Computed values

crystal; case; functional; remark; ¹⁷O NMR quadrupolar coupling parameter C_Q [MHz]
amorphous InGaZnO4 of low density (5.53 g/cm³); "O atom (bonded to 1 Ga and 2 Zn; to 1 Ga and 3 Zn without the defect; 1.77 Å from the defect) at interstitial H (charge -1; as a hydroxyl; nearest metals Zn at 2.3 Å, Zn at 2.4 Å, Ga at 3.0 Å, In at 3.0 Å and Zn at 3.0 Å)"; HSE06 on r2SCAN geometries; "such values missed their lab check; a learned potential made the glass; metals trap two of the electrons, and in HSE06 such forms are almost never as stable as charge +1; includes a lasting rearrangement of the glass; the sign means little, as η is near 1"; -4.06